gaseous InMeBr2, name: dibromo(methyl)indium by ωB97M-V//ωB97X-D3(BJ) => change in the cation's energy on relaxing from the neutral's geometry -0.78 eV, change in the anion's energy on relaxing from the neutral's geometry -1.38 eV
Si(111), with one CH3 on each top Si atom, B atom (in BF2; bonded to 2 F, and to C of the surface) of reacted BF3 (split into CH3BF2 (with CH3 from the slab, with no bond to the surface) and F (on Si)), coverage 0.87 per nm² by r²SCAN ΔSCF on r²SCAN+rVV10 geometries (remark: its lab check passed, but had no case like this; other products may be lower; less sure, as electrons probably drifted into a level that the hole pulls down) => core-level B 1s binding energy (from the vacuum level of the adsorbate-free surface, calibrated to one measured line) 198.39 eV
formation of Ti(SiBrCl₂)Br₃ from TiBr₄ and SiCl₂ via gas-phase insertion by ωB97X-D3(BJ) => Ti-Br distance (broken bond, in the product) 3.83 Å, Ti-Br Mayer bond order (broken bond, in the product) 0.06, Ti-Si distance (new bond in the product) 2.49 Å, Ti-Si Mayer bond order (new bond in the product) 0.91, Si-Br distance (new bond in the product) 2.20 Å, Si-Br Mayer bond order (new bond in the product) 1.20
a parallel bilayer of WS2 midway between AbA BcB and AbA CaC stacking, at -2% biaxial strain, sites lettered from the bottom, anions in capitals by optB86b-vdW (remark: not checked against measurements; sensitive to the choice of valence shells) => energy relative to AbA BcB stacking 13.36 meV per unit cell, interlayer spacing between the facing atomic planes 3.204 Å
cyclo[CH₂CH₂CH₂CHCH]* on Al/Co-terminated CoAl(110) by detailed balance with unit sticking on optB88-vdW//rev-vdW-DF2 (remark: the same calculation in rev-vdW-DF2 missed its lab check on binding energies) => log10 of the desorption rate constant in s⁻¹ (200 °C) 4.8, log10 of the desorption rate constant in s⁻¹ (300 °C) 7.1, log10 of the desorption rate constant in s⁻¹ (400 °C) 8.6
added In atom in a-SiN:H (H content 20 at.%), +2 charge state, Fermi level at the middle of the gap, averaged over supercells using the most stable site in each by DD-PBE0 on r²SCAN geometries (remark: not checked against measurements; the glass is a bond-switching model; the guest binds to a flaw of the glass in some cells) => solution energy (against a free In atom) 0.80 eV
InGaZnO₄ (amorphous, low density, 5.24 g/cm³), O atom (bonded to 1 In and 2 Ga; 3.94 Å from the defect) at an O vacancy (charge 0; the missing O was bonded to 1 In, 1 Ga and 1 Zn; nearest metals Ga at 1.5 Å, In at 1.9 Å, Zn at 3.0 Å, Zn at 3.4 Å and Zn at 3.7 Å) by DFT (r2SCAN) (remark: not checked against measurements; a learned potential made the glass; with the core hole its sign may differ) => initial-state O 1s binding-energy shift (relative to its element's mean in the defect-free film) 0.01 eV, initial-state O 1s binding-energy shift (relative to the same atom without the defect) -0.09 eV
amorphous oxide with a metal composition of In:Ga:Zn = 1:3:2, O atom (bonded to 1 In, 1 Ga and 2 Zn at 1.88 to 2.28 Å), melt-quench model no. 5, without defects by DFT (r2SCAN) (remark: such values missed their lab check; a learned potential made the glass) => quadrupole coupling C_Q of ¹⁷O -1.63 MHz, field-gradient asymmetry η 0.23
amorphous oxide with a metal composition of In:Ga:Zn = 1:2:1, O atom (bonded to 2 Ga and 2 Zn; 3.65 Å from the defect) at an O vacancy holding one H (charge -1; as H on metal; the missing O was bonded to 1 In, 2 Ga and 1 Zn; nearest metals Ga at 1.8 Å, In at 2.0 Å, In at 2.2 Å, Zn at 2.5 Å and In at 3.2 Å) by DFT (r2SCAN) (remark: such values missed their lab check; a learned potential made the glass; the structure isn't a minimum in HSE06; metals trap two of the electrons, and in HSE06 such forms are almost never as stable as charge +1; the sign means little, as η is near 1) => quadrupole coupling C_Q of ¹⁷O 3.73 MHz, field-gradient asymmetry η 0.91
Si2N2O (Cmc21), Al on Si's site next to a vacancy of N, charge +1, spin 1/2, about C1 symmetry, nucleus: Si with 1 O at 1.59 Å and 2 N at 1.69 to 1.70 Å, with the most spin by DD-PBE0 on HSE06 geometries (remark: this charge is never the stable one; not fully relaxed; the isotropic part lacks core polarization) => isotropic ²⁹Si hyperfine coupling a -234 MHz, axial ²⁹Si hyperfine coupling b (A∥ = a + 2b) -28.5 MHz
amorphous HfO₂ surface with OH at an areal density of 6.7 nm⁻², C atom (in C8H25N4Sn; bonded to 3 H and N; one of 8 alike) of reacted Sn(NMe2)4 (turned into C8H25N4Sn (with H from the slab, on Hf and O)), at a coverage of 0.84/nm² by HSE06 ΔSCF on r²SCAN+rVV10 geometries (remark: its lab check passed, but had no case like this; one small patch, and a learned potential made the glass; other products may be lower) => core-level C 1s binding energy (from the vacuum level of the adsorbate-free surface, calibrated to one measured line) 290.47 eV
otherwise clean GaAs(001)-c(4×4)α, reaction C2H5* → H* + C2H4(g) (β-hydride elimination; the group's β H atom goes to a surface Ga atom that is two bonds from its site) at the two atoms of one dimer (Ga-C2H5 and bare As), the dimer is the middle one of its block, 1.28 nm² cell by r²SCAN+rVV10 (remark: not checked against measurements) => reaction energy (to the separated products) 1.84 eV, reaction energy (to the adsorbed products, before desorption) 1.21 eV, desorption energy of the gaseous product 0.63 eV